| compound | symmetry | functional | result |
|---|---|---|---|
| Cs$_2$Zn$_3$AcF$_{12}$ | R$\bar{3}$m | DFT-HSE06 | maximum absolute local magnetic moment on Zn (atomic-sphere integration) 0.10 Bohr magnetons |
| KNa2UF6 | R3 | DFT-HSE06 | maximum absolute local magnetic moment on U (atomic-sphere integration) 2.46 Bohr magnetons |
| K3Ag2VCl9 | P-3m1 | DFT-HSE06 | maximum absolute local magnetic moment on V (atomic-sphere integration) 1.77 Bohr magnetons; maximum absolute local magnetic moment on Ag (atomic-sphere integration) 0.20 Bohr magnetons; maximum absolute local magnetic moment on Cl (atomic-sphere integration) 0.14 Bohr magnetons |
| Rb$_3$Ag$_2$MnBr$_8$ | P$\bar{3}$m1 | DFT-HSE06 | maximum absolute local magnetic moment on Mn (atomic-sphere integration) 4.29 Bohr magnetons |